Computed values

crystal & symmetry & case & method & remark & magnetic moment [μB/atom] & lab value \\
\hline
CsCl-type FeV & - & - & r2SCAN & doubtful & 0.40 & saturation moment per atom = 0.49 μB (CuZn type, 0 K, ordered state) \\
S4Se2V2Zr & P-3m1 & biaxially strained by -2.25% in the (0001) plane & HISS & - & 0.25 & - \\
Co2FeGe4MnSc2 & C222 & - & PBEsol & not the ground state & 0.23 & - \\
Fe2HfPd9 & P-3m1 & - & optPBE-vdW & not the ground state & 0.69 & - \\
CuFeHf2 & Fm-3m & - & r2SCAN & - & 0.09 & - \\
InNi3 & P6_3/mmc & biaxially strained by +1.5% in the (11-20) plane & AM05 & - & 0.12 & - \\
Ni2GeO4 & Fd-3m & - & mTASK & - & 0.57 & - \\
L21 GaIr2Mn & - & - & LDA & - & 1.01 & - \\
Cu2NiO4Si & P2/m & - & HLE17 & - & 0.25 & - \\
Ba2LaO6Ru & R-3 & +1.5% equibiaxial strain in (0001), other strain components zero & HLE17 & not the ground state & 0.30 & - \\
Co2FePb & Fm-3m & at the lattice parameters of FeCo2Ge & PBEsol+SOC & - & 1.21 & - \\
BaNiSb2V & I-4m2 & - & r2SCAN & - & 0.27 & - \\